DFT results

| Compound | Symmetry | Case | Method | Remark | Distance from the Ru atom to its nearest neighbour, Si (charge +2) [Å] | Distance from the Ru atom to its nearest neighbour, Si (charge +1) [Å] | Distance from the Ru atom to its nearest neighbour, C (charge -1) [Å] |
|---|---|---|---|---|---|---|---|
| 3C-SiC | F-43m | interstitial Ru | DD-RSH-CAM | this charge state isn't settled | 2.14 | 2.15 | 1.99 |